According to transition-state theory on ωB97M(2)//PBE0-D3(BJ), the gas-phase reaction SiH3Cl + HF → SiH2FCl + H2 (remark: not checked against measurements; the barrier from the reactants' complex may be much higher) has a log10(k′/s⁻¹), with k′ the pseudo-first-order rate constant at 100 Pa co-reactant and 200 °C of -10.1, a log10(k′/s⁻¹), with k′ the pseudo-first-order rate constant at 100 Pa co-reactant and 300 °C of -7.8 and a log10(k′/s⁻¹), with k′ the pseudo-first-order rate constant at 100 Pa co-reactant and 400 °C of -6.1.
At the transition-state theory on ωB97M-V//PBE0-D3(BJ) level, the gas-phase reaction NbCl5 + H2 → NbHCl4 + HCl (remark: not checked against measurements) shows a log10(k′/s⁻¹), with k′ the pseudo-first-order rate constant at 100 Pa co-reactant and 200 °C of -7.9, a log10(k′/s⁻¹), with k′ the pseudo-first-order rate constant at 100 Pa co-reactant and 300 °C of -5.8 and a log10(k′/s⁻¹), with k′ the pseudo-first-order rate constant at 100 Pa co-reactant and 400 °C of -4.3.
According to transition-state theory on r2SCAN-D4//PBE0-D3(BJ), the gas-phase reaction TiBr4 + H2S → TiBr3(SH) + HBr (remark: not checked against measurements; the barrier from the reactants' complex may be much higher) has a log10(k′/s⁻¹), with k′ the pseudo-first-order rate constant at 100 Pa co-reactant and 200 °C of -5.0, a log10(k′/s⁻¹), with k′ the pseudo-first-order rate constant at 100 Pa co-reactant and 300 °C of -3.5 and a log10(k′/s⁻¹), with k′ the pseudo-first-order rate constant at 100 Pa co-reactant and 400 °C of -2.5.
According to transition-state theory on r2SCAN-D4//PBE0-D3(BJ), the gas-phase reaction W(OtBu)6 + H2O → W(OH)(OtBu)5 + tBuOH (remark: not checked against measurements; the barrier from the reactants' complex may be much higher) has a log10(k′/s⁻¹), with k′ the pseudo-first-order rate constant at 100 Pa co-reactant and 200 °C of -16.0, a log10(k′/s⁻¹), with k′ the pseudo-first-order rate constant at 100 Pa co-reactant and 300 °C of -13.1 and a log10(k′/s⁻¹), with k′ the pseudo-first-order rate constant at 100 Pa co-reactant and 400 °C of -11.0.
At the transition-state theory on PBE0-D3(BJ)//ωB97M-V level, the gas-phase reaction Ir(thd)(cod) + H2 → IrH(cod) + Hthd (cod: 1,5-cyclooctadiene, thd: 2,2,6,6-tetramethyl-3,5-heptanedionato) (remark: not checked against measurements; the saddle lies below the separated products; oxidative addition wasn't searched) shows a log10(k′/s⁻¹), with k′ the pseudo-first-order rate constant at 100 Pa co-reactant and 200 °C of -8.3, a log10(k′/s⁻¹), with k′ the pseudo-first-order rate constant at 100 Pa co-reactant and 300 °C of -4.8 and a log10(k′/s⁻¹), with k′ the pseudo-first-order rate constant at 100 Pa co-reactant and 400 °C of -3.3.
According to transition-state theory on ωB97M-V//PBE0-D3(BJ), the gas-phase reaction RhCl(CO)2 + H2 → RhH(CO)2 + HCl (remark: not checked against measurements; the saddle lies below the separated products; a lower saddle may have been missed; oxidative addition wasn't searched) has a log10(k′/s⁻¹), with k′ the pseudo-first-order rate constant at 100 Pa co-reactant and 200 °C of 0.6, a log10(k′/s⁻¹), with k′ the pseudo-first-order rate constant at 100 Pa co-reactant and 300 °C of 1.9 and a log10(k′/s⁻¹), with k′ the pseudo-first-order rate constant at 100 Pa co-reactant and 400 °C of 2.4.
According to transition-state theory on PBE0-D3(BJ), the gas-phase reaction Zn(OtBu)2 + H2S → Zn(OtBu)(SH) + tBuOH (remark: not checked against measurements; the reactants first form a complex; the barrier from the reactants' complex may be much higher) has a log10(k′/s⁻¹), with k′ the pseudo-first-order rate constant at 100 Pa co-reactant and 200 °C of 4.7, a log10(k′/s⁻¹), with k′ the pseudo-first-order rate constant at 100 Pa co-reactant and 300 °C of 4.2 and a log10(k′/s⁻¹), with k′ the pseudo-first-order rate constant at 100 Pa co-reactant and 400 °C of 3.9.
At the transition-state theory on ωB97M(2)//PBE0-D3(BJ) level, the gas-phase reaction MoCl6 + H2O → MoCl5(OH) + HCl (remark: not checked against measurements; the barrier from the reactants' complex may be much higher) shows a log10(k′/s⁻¹), with k′ the pseudo-first-order rate constant at 100 Pa co-reactant and 200 °C of -5.0, a log10(k′/s⁻¹), with k′ the pseudo-first-order rate constant at 100 Pa co-reactant and 300 °C of -3.5 and a log10(k′/s⁻¹), with k′ the pseudo-first-order rate constant at 100 Pa co-reactant and 400 °C of -2.5.